rev-vdW-DF2 run on Al(CH3)2 adsorbed on (110)-oriented, Al/Ni-terminated NiAl after prior adsorption of 7.5 Cl atoms per nm², 0.94 nm² of surface per periodic cell (remark: the layer rearranges into a higher form than its reference, and a lower one may exist) finished: Bader charge on the adsorbate (net) = 0.68 e, change in surface work function after adsorption = -0.09 eV, upper end of the adsorbate's harmonic vibrational spectrum = 3025 1/cm
HISS + transition-state theory with a kT/h prefactor run on an O vacancy near the interface of amorphous ZrO2 on amorphous SiO2, 2.0 Å into the amorphous ZrO2 from interface 1, total charge +1, reaction: H in the O vacancy → the vacancy + H on a nearby anion (remark: one path at one site in one model; not checked against measurements) finished: log10 of the zero-point-energy-corrected forward reaction frequency in Hz (s⁻¹) at 125 °C = -24.4, log10 of the zero-point-energy-corrected forward reaction frequency in Hz (s⁻¹) at 400 °C = -8.9